Simulation summary

[r2SCAN meta-GGA] AlAs2Ga2In2P3 (space group Cm): mean electronic relative permittivity = 9.794, long-wavelength refractive index (mean over directions) = 3.130
[DFT (PBEsol)] O9Si4Sr (space group P-6c2): mean electronic relative permittivity = 2.860, long-wavelength refractive index (mean over directions) = 1.691, birefringence (extraordinary less ordinary index) = -0.014
[r2SCAN meta-GGA] AsAuRb2 (space group Cmcm) (remark: doubtful): mean electronic relative permittivity = 6.040, long-wavelength refractive index (mean over directions) = 2.458
[DFT (PBEsol)] ordered Mg0.75Cd0.25S (space group P-43m): mean electronic relative permittivity = 4.563, long-wavelength refractive index (mean over directions) = 2.136, birefringence (extraordinary less ordinary index) = 0.000
[r2SCAN meta-GGA] Ca4AsSeSCl (space group I-4m2): mean electronic relative permittivity = 5.253, long-wavelength refractive index (mean over directions) = 2.292
[SG4] H2InK (space group Cmcm) (remark: doubtful): mean electronic relative permittivity = 6.643, long-wavelength refractive index (mean over directions) = 2.577
[r2SCAN meta-GGA] Al3BGaP5 (space group R3m), (0001)-plane biaxial strain: +2%, cell clamped out of plane (remark: doubtful): mean electronic relative permittivity = 8.571, long-wavelength refractive index (mean over directions) = 2.928
[DFT-LDA] ordered MgS0.2Se0.8 (space group I4/mmm): mean electronic relative permittivity = 6.510, long-wavelength refractive index (mean over directions) = 2.551, birefringence (extraordinary less ordinary index) = -0.005
[AK13] wolframite-type ScTaO4 (space group P2/c), -2% uniaxial strain along [010]: mean electronic relative permittivity = 4.650, long-wavelength refractive index (mean over directions) = 2.156
[DFT (PBEsol)] CsBeP (space group P63/mmc) (remark: doubtful): mean electronic relative permittivity = 8.167, mean lattice thermal conductivity at 300 K = 11.43 W/(m K), lattice thermal conductivity across the c axis at 300 K = 14.69 W/(m K), mean lattice thermal conductivity at 300 K with a single isotope of each element = 11.43 W/(m K), long-wavelength refractive index (mean over directions) = 2.858
[r2SCAN meta-GGA] Au2CsRbSe4Te2 (space group C2): mean electronic relative permittivity = 6.468, long-wavelength refractive index (mean over directions) = 2.543
[r2SCAN+D3(BJ)-ATM] Ba2Y2O5 (space group C2/m), -4.5% uniaxial strain along [100], other dimensions held: mean electronic relative permittivity = 3.979, long-wavelength refractive index (mean over directions) = 1.995